Simulation summary

C1 Hf1 S1 V1 [P6̄m2] | DFT-PBEsol | calculated energy band gap 0.00 eV
NaLi2BrI2 [I4/mmm] | GW (G₀W₀@r²SCAN) | calculated energy band gap 6.26 eV